First-principles data

With r2SCAN, we obtain for orthorhombic Ca₃Ag₉In₂ in Immm a calculated band gap of 0.00 eV.
Calculations on orthorhombic ScZr₃Co₄ in Pmmm with r2SCAN yield a G of 70.6 GPa, a modulus of elasticity of 179 GPa, a Poisson's coefficient ν of 0.27, a density of 7.05 g/cm^3, a bulk modulus of 127 GPa and an A^U of 0.02.
With r2SCAN, we obtain for K2ZnPt2O6 in C2/m an effective mass of holes in the b direction of 4.7 m0, a hole eff. mass (7° from a) of 4.8 m0 and a hole effective mass at 7 degrees from the direction perpendicular to the ab plane of 21 m0.
Calculations on monoclinic Ta₄BTe₅ in C2/m with r2SCAN yield a principal component of the electric field gradient at the boron site of -0.53 ×10²¹ V/m², an asymmetry parameter η of the B EFG tensor of 0.27, a B NQCC (absolute value) of 0.518 MHz and a highest B NQR frequency of 0.262 MHz.
With r2SCAN, we obtain for monoclinic Mg₅InGa in C2/c a Mg–Ga nearest-neighbor distance of 2.79 angstrom and a Mg–In nearest-neighbor distance of 2.83 angstrom.
With r2SCAN, we obtain for monoclinic SrCrO₄ an E_above_hull of 0.0 meV atom⁻¹, an atomisation energy per atom of 5.33 eV per atom and a density of 3.94 g/cm^3. When it is measured, the density is 3.895 g/cm³ (monoclinic, 288 K).
Calculations on orthorhombic Ba₅PdAu₂O in Cmc2₁ with r2SCAN yield a mean atomic volume of 34.8 Å^3/atom.
With r2SCAN, we obtain for rhombohedral Ca₃Ag₈Sn in R3m a calculated SOC-corrected band gap of 0.00 eV.
Calculations on orthorhombic Rb₂UBr₅ in Pnma with r²SCAN+U yield an average Bader volume of Rb of 28.6 Å^3, an average Bader volume of U of 22.9 Å^3 and an average Bader volume of Br of 40.5 Å^3.
Calculations on C15H10BrFO3S in P-1 with r²SCAN+rVV10 yield an avg. Bader charge (C) of 0.07 e, an avg. Bader charge (H) of 0.09 e, an avg. Bader charge (O) of -1.30 e, an avg. Bader charge (S) of 2.70 e, an avg. Bader charge (Br) of -0.09 e and an avg. Bader charge (F) of -0.69 e.
Calculations on orthorhombic NiSn₂ in Cmce with r2SCAN yield a principal component of the electric field gradient at the nickel site of -0.98 ×10²¹ V/m², an asymmetry parameter η of the Ni EFG tensor of 0.17, a Ni NQCC (absolute value) of 3.83 MHz and a highest Ni NQR frequency of 1.92 MHz.
Calculations on orthorhombic LiCO₂Br in Pmmn with r²SCAN+rVV10 shifted to the HSE06 gap yield a refractive index na at 589 nm of 1.82, a n (E ∥ b, λ = 589 nm) of 1.58 and a RI at 589 nm (along c) of 1.58.
Calculations on rhombohedral LaMg₂Au₂Zn₂ in R3̄m with r2SCAN yield an average Bader volume of La of 23.5 Å^3, an average Bader volume of Mg of 7.1 Å^3, an average Bader volume of Au of 34.9 Å^3 and an average Bader volume of Zn of 19.6 Å^3.
Calculations on Tl3ScCr2Se6 in C2/m with r2SCAN yield an avg. Bader charge (Tl) of 0.57 e, an avg. Bader charge (Sc) of 1.80 e, an avg. Bader charge (Cr) of 1.28 e and an avg. Bader charge (Se) of -1.01 e.
With r²SCAN+rVV10, we obtain for monoclinic AuAlS₂ in C2/c an average Bader volume of Au of 29.5 Å^3, an average Bader volume of Al of 5.3 Å^3 and an average Bader volume of S of 32.2 Å^3.
Calculations on tetragonal MnRh₅Zn₂ in I4/mmm with r2SCAN yield a Rh–Zn nearest-neighbor distance of 2.62 angstrom, a Mn–Rh nearest-neighbor distance of 2.66 angstrom and a NN Rh–Rh separation of 2.66 angstrom.
With r²SCAN+U, we obtain for Ba2NiIr3O12 in C2/m an avg. Bader charge (Ba) of 1.70 e, an avg. Bader charge (Ni) of 1.55 e, an avg. Bader charge (Ir) of 2.18 e and an avg. Bader charge (O) of -0.96 e.
With r²SCAN+rVV10, we obtain for Cs2AmBr6 in P-3m1 a magnetic moment of 0.56 μB/atom.
With r²SCAN+rVV10, we obtain for monoclinic K₃Pr₂HoTe₆ in C2/m a number of electrons in occupied 5p states per Te atom of 4.8 and a VBM-referenced center of mass of the occupied Te 5p partial DOS of -1.58 eV.
Calculations on monoclinic Ag₃BiF₆ in P2₁/c with r²SCAN shifted to the HSE06 gap yield a principal refractive index at 589 nm (axis inclined 8° to c) of 1.80, a n (E ∥ b, λ = 589 nm) of 1.82 and a refractive index nearly perpendicular to (100) at a wavelength of 589 nm of 1.83.
Calculations on Y5Zn2Se2 in Cmce with r2SCAN yield a magnetic moment of 0.09 μB/atom.
With r2SCAN, we obtain for hexagonal NdPtIn in P6̄2m a density of states at the Fermi level of 0.82 per eV per atom.
With HSE06, we obtain for tetragonal K₂MnV₂O₇ in P4̄2₁m a calculated band gap of 3.47 eV.
With r2SCAN, we obtain for orthorhombic BaSrPd₃P₃ in Immm a number of electrons in occupied 5p states per Ba atom of 6.0, a mean energy of the filled barium 5p states measured from the Fermi level of -13.14 eV, a number of electrons in occupied 4d states per Pd atom of 9.3, a mean energy of the filled palladium 4d states measured from the Fermi level of -3.09 eV, a number of electrons in occupied 3p states per P atom of 4.0 and a mean energy of the filled phosphorus 3p states measured from the Fermi level of -3.61 eV.
With HSE06, we obtain for cubic Li₄Au₃F₁₂ in Im3̄ a max. abs. magnetic moment per Au atom (within atomic spheres) of 0.20 μB.
Calculations on K3Hg2ZnF9 in P-3m1 with r2SCAN yield an E_above_hull of 38 meV atom⁻¹, an atomisation energy per atom of 3.22 eV per atom, a density of 5.07 g/cm^3 and a SOC-corrected formation energy of -2.351 eV per atom.
Calculations on monoclinic Cu₂ZrTeS₂ in C2/m with r2SCAN yield a number of electrons in occupied 3d states per Cu atom of 9.7, a VBM-referenced center of mass of the occupied Cu 3d partial DOS of -2.99 eV, a number of electrons in occupied 4d states per Zr atom of 2.9, a number of electrons in occupied 5s states per Te atom of 1.8, a VBM-referenced center of mass of the occupied Te 5s partial DOS of -12.10 eV and a number of electrons in occupied 5p states per Te atom of 4.6.
With r2SCAN, we obtain for orthorhombic Eu₂Re₂O₇ in Ima2 a number of electrons in occupied 5d states per Eu atom of 0.9, a mean energy of the filled europium 5d states measured from the Fermi level of -5.22 eV, a number of electrons in occupied 4f states per Eu atom of 6.6, a mean energy of the filled europium 4f states measured from the Fermi level of -0.65 eV, a number of electrons in occupied 5d states per Re atom of 4.4 and a mean energy of the filled rhenium 5d states measured from the Fermi level of -4.48 eV.
With r2SCAN, we obtain for rhombohedral Sc₄MgAgAl₂ in R3̄m a formation enthalpy of -0.34 eV per atom.
Calculations on MnFeSi in Pnma with r2SCAN yield an avg. Bader charge (Mn) of 0.56 e, an avg. Bader charge (Fe) of -0.11 e and an avg. Bader charge (Si) of -0.44 e.
Calculations on trigonal Ba₃YTi₂O₉ in P3̄m1 with r2SCAN yield a mean atomic volume of 14.2 Å^3/atom.
Calculations on orthorhombic MoNi₂Pd in Pmmm with r2SCAN yield a density of states at the Fermi level of 0.84 per eV per atom.